Computed values

vacant Ge site near the boundary between GeO$_2$ and a Ge(001) substrate, 8.4 Å into the Ge from interface 2, at a site bonded to 4 Ge by HISS (remark: one site in one model; one charge is only metastable; not converged with the cell's size; the same calculation in HSE06 missed its lab check) → +1/0 CTL with respect to the VBM of Ge -0.05 eV, -3/-4 CTL with respect to the VBM of Ge 1.15 eV